DFT results

MgPb in #51, +3% biaxial strain parallel to (001), zero out-of-plane strain by EAM (force field) (remark: doubtful: it relaxed to a cell whose proportions differ from the given one's by over 8%) -> strain energy per atom 12.60 meV/atom, mean in-plane stress σ_∥ (positive = tensile) 2.420 GPa